According to r²SCAN, Sn$_2$AgCa$_8$ [C2/m] has an unscreened Drude ħω_p of 2.28 eV, an unscreened plasma energy (minimum over polarisation directions) of 1.88 eV, a position of the lowest plasmon resonance of 10.69 eV, a plasmonic quality factor −ε$_1$/ε$_2$ at 633 nm of 0.10, a total solar absorptance of an opaque surface of 48 % and a visible light transmittance of a 10 nm film of 38 %.
According to r²SCAN, CaPt3Si2 [C2/m] has an unscreened Drude ħω_p of 3.88 eV, an unscreened plasma energy (minimum over polarisation directions) of 2.60 eV, a position of the lowest plasmon resonance of 18.32 eV, a plasmonic quality factor −ε$_1$/ε$_2$ at 633 nm of 0.40, a total solar absorptance of an opaque surface of 40 % and a visible light transmittance of a 10 nm film of 31 %.
According to r2SCAN+rVV10, InY$_6$Te$_5$ [C2/m] has an unscreened Drude ħω_p of 3.93 eV, an unscreened plasma energy (minimum over polarisation directions) of 3.82 eV, a position of the lowest plasmon resonance of 15.54 eV, a total solar absorptance of an opaque surface of 58 %, a visible light transmittance of a 10 nm film of 47 % and an energy width ΔE of the hyperbolic window of 0.00 eV.
According to r²SCAN, Ir$_2$RuY$_4$ [R-3m] has an unscreened Drude ħω_p of 3.44 eV, an unscreened plasma energy (minimum over polarisation directions) of 3.13 eV, a position of the lowest plasmon resonance of 12.00 eV, a plasmonic quality factor −ε$_1$/ε$_2$ at 633 nm of 0.26, a total solar absorptance of an opaque surface of 44 % and a visible light transmittance of a 10 nm film of 34 %.
According to r²SCAN, Ru$_2$LaB$_2$ [I4/mmm] has an unscreened Drude ħω_p of 3.60 eV, an unscreened plasma energy (minimum over polarisation directions) of 2.29 eV, a position of the lowest plasmon resonance of 13.50 eV, a total solar absorptance of an opaque surface of 58 %, a visible light transmittance of a 10 nm film of 33 % and an energy width ΔE of the hyperbolic window of 0.05 eV.
According to r²SCAN, ZnAgMn [P4/nmm] has an unscreened Drude ħω_p of 5.41 eV, an unscreened plasma energy (minimum over polarisation directions) of 5.35 eV, a position of the lowest plasmon resonance of 11.20 eV, a plasmonic quality factor −ε$_1$/ε$_2$ at 633 nm of 0.62, a total solar absorptance of an opaque surface of 33 % and a visible light transmittance of a 10 nm film of 35 %.
At the r²SCAN level, Sc$_6$PTe$_3$Se$_2$ [C2/m] shows an unscreened Drude ħω_p of 2.15 eV, an unscreened plasma energy (minimum over polarisation directions) of 1.38 eV, a position of the lowest plasmon resonance of 17.36 eV, a total solar absorptance of an opaque surface of 59 %, a visible light transmittance of a 10 nm film of 57 % and an energy width ΔE of the hyperbolic window of 0.00 eV.
At the r²SCAN level, ZnMnCr$_2$ [P4mm] shows an unscreened Drude ħω_p of 3.11 eV, an unscreened plasma energy (minimum over polarisation directions) of 0.34 eV, a position of the lowest plasmon resonance of 14.17 eV, a total solar absorptance of an opaque surface of 51 %, a visible light transmittance of a 10 nm film of 23 % and an energy width ΔE of the hyperbolic window of 0.29 eV.
At the r²SCAN level, GaTi$_4$Ge$_7$ [I-4m2] shows an unscreened Drude ħω_p of 2.45 eV, an unscreened plasma energy (minimum over polarisation directions) of 1.53 eV, a position of the lowest plasmon resonance of 18.05 eV, a total solar absorptance of an opaque surface of 44 %, a visible light transmittance of a 10 nm film of 15 % and an energy width ΔE of the hyperbolic window of 0.00 eV.
At the r²SCAN level, Ga$_2$AgPt$_3$ [P4/mmm] shows an unscreened Drude ħω_p of 6.64 eV, an unscreened plasma energy (minimum over polarisation directions) of 6.11 eV, a plasmonic quality factor −ε$_1$/ε$_2$ at 633 nm of 0.21, a total solar absorptance of an opaque surface of 37 %, a visible light transmittance of a 10 nm film of 30 % and an energy width ΔE of the hyperbolic window of 0.00 eV.
According to r²SCAN, Zn$_2$AuRu [P4/mmm] has an unscreened Drude ħω_p of 5.17 eV, an unscreened plasma energy (minimum over polarisation directions) of 4.94 eV, a plasmonic quality factor −ε$_1$/ε$_2$ at 633 nm of 0.23, a total solar absorptance of an opaque surface of 40 %, a visible light transmittance of a 10 nm film of 26 % and an energy width ΔE of the hyperbolic window of 0.00 eV.
According to r2SCAN+rVV10, CuLaSb$_2$ [P4/nmm] has an unscreened Drude ħω_p of 4.68 eV, an unscreened plasma energy (minimum over polarisation directions) of 1.46 eV, a position of the lowest plasmon resonance of 14.49 eV, a total solar absorptance of an opaque surface of 48 %, a visible light transmittance of a 10 nm film of 27 % and an energy width ΔE of the hyperbolic window of 0.42 eV.